DFT-r2SCAN predicts that the hafnium ruthenium antimonide Hf2Ru3Sb2 (R3m, rhombohedral) has a cv at 298 K of 0.183 J/g·K. DFT-r2SCAN predicts that InTa7O19 (P-6c2) (at 300 K) has a phonon thermal conductivity (κph) of 1.5 W m⁻¹ K⁻¹, a κ_lat without phonon-isotope scattering of 1.5 W m⁻¹ K⁻¹, a κph with boundary scattering for 100 nm grains of 1.5 W m⁻¹ K⁻¹, a lattice thermal diffusivity αL of 0.60 mm²/s, a CV of 2.53 MJ/(m³ K) and a heat-capacity-weighted mean anharmonic linewidth relative to frequency (%) of 6.2. DFT-r2SCAN predicts that L12 TiPt3 (Pm-3m) has a scattering efficiency of the strongest Raman-active phonon of 0 ×10⁻⁹ per cm per sr and a sum of the scattering efficiencies of all Raman lines of 0 ×10⁻⁹ per cm per sr. DFT-r2SCAN predicts that the strontium calcium hafnium oxide Sr3CaHf4O12 (Pm, monoclinic) has a maximum longitudinal piezoelectric coefficient e33* of 0.27 C/m², a max. longitudinal piezo coefficient d of 1.5 pC/N, a largest shear component of the piezoelectric strain tensor of 2.6 pC/N, a hydrostatic piezoelectric strain coefficient (magnitude) of 0.1 pC/N, a longitudinal g_max of 6.4 mV m/N and a max. coupling kt² of 0.1 %. HSE06+SOC gives electrons in Be2SnGeAs4 (I-4, tetragonal) a highest power factor normalised by the relaxation time at 300 K of 10 ×10¹⁰ W/(m K² s), a highest power factor normalised by the relaxation time at 600 K of 41 ×10¹⁰ W/(m K² s) and a highest power factor normalised by the relaxation time at 900 K of 85 ×10¹⁰ W/(m K² s). DFT-r2SCAN gives the calcium manganese arsenide Ca2MnAs2 (Ibam, orthorhombic) (T = 600 K) a 50% quantile of the κL-weighted phonon frequency distribution of 46 cm^-1 and a 90% quantile of the κL-weighted phonon frequency distribution of 133 cm^-1. r2SCAN+rVV10 predicts that Bi3SbS6 (Cmc2_1, orthorhombic) (remark: has imaginary modes; without LO-TO splitting) has a highest phonon wavenumber at q = 0 (without LO–TO splitting) of 315 cm^-1. r2SCAN+rVV10 gives the manganese tin sulfide Mn2SnS6 (C2/m, monoclinic) (T = 300 K) a phonon thermal conductivity (κph) of 14 W m⁻¹ K⁻¹, a κ_lat without phonon-isotope scattering of 14 W m⁻¹ K⁻¹, a κph with boundary scattering for 100 nm grains of 7.8 W m⁻¹ K⁻¹, a lattice thermal diffusivity αL of 7.6 mm²/s, a CV of 1.85 MJ/(m³ K) and a heat-capacity-weighted mean anharmonic linewidth relative to frequency (%) of 0.83. HSE06+SOC predicts that the barium calcium telluride BaCa4Te5 (C2/m, monoclinic) has an undoped electrical conductivity over relaxation time along the best-conducting direction at 900 K of 4.5e-05 ×10¹⁸ per Ω m s, an undoped electrical conductivity over relaxation time along the second principal axis at 900 K of 4.5e-05 ×10¹⁸ per Ω m s and a relaxation-time-normalized conductivity at 900 K (undoped, third-highest principal value) of 4.3e-05 ×10¹⁸ per Ω m s. DFT-r2SCAN predicts that the cadmium zinc telluride CdZnTe2 (P-4m2, tetragonal) has a powder d_eff of 51.3 pm/V, a max. d_SHG (all polarizations parallel) of 70.0 pm/V and a Miller's delta of 0.170 pm/V. DFT-r2SCAN gives caesium sulfamate (P2_1/c, monoclinic) a vibrational free energy F_vib at T = 50 K of 144 meV atom⁻¹, a vibrational free energy F_vib at T = 100 K of 140 meV atom⁻¹, a vibrational free energy F_vib at T = 200 K of 128 meV atom⁻¹, a vibrational free energy F_vib at T = 298 K of 109 meV atom⁻¹, a vibrational free energy F_vib at T = 600 K of 26 meV atom⁻¹ and a vibrational free energy F_vib at T = 1000 K of -131 meV atom⁻¹. r2SCAN+U+rVV10 predicts that the cesium vanadium bromide Cs3V2Br9 (P6_3/mmc, hexagonal) has a magnetic polarization J of 0.10 T. DFT-r2SCAN predicts that the tantalum sulfide Ta2S3 (P6_322, hexagonal) has an axial strain εa (%) at a volume strain of 1% of 0.32 and a percentage change in lattice constant c for a volume change of 1% of 0.36. DFT-r2SCAN predicts that the zinc scandium gallium oxide ZnScGaO4 (R3m, rhombohedral) (remark: signs depend on the cell's orientation) has a piezoelectric strain tensor component d15 of 3.6 pC/N, a piezoelectric strain tensor component d22 of 1.8 pC/N, a piezoelectric strain tensor component d31 of 1.2 pC/N and a piezoelectric strain tensor component d33 of -2.8 pC/N. DFT-r2SCAN predicts that LiAsSe2 (Cc) has a phonon cut-off frequency ν_max of 312 cm^-1, a highest longitudinal-optic mode frequency at the Brillouin zone centre of 300 cm^-1, an average phonon frequency of 152 cm^-1, a Debye temperature from the mean phonon frequency of 291 K, a largest frequency gap in the phonon band structure of 30 cm^-1 and an energy of zero-point lattice vibrations of 28.2 meV atom⁻¹. DFT-r2SCAN gives the calcium molybdenum oxide Ca2MoO5 (C2, monoclinic) an electronic part of the relative permittivity (εel) of 3.54, an ionic part of the relative permittivity of 6.12, a RI of 1.88, a Δn of 0.138, a normal-incidence reflectivity from ε∞ of 0.094 and an electronic polarizability of 13.2 Å³ per formula unit.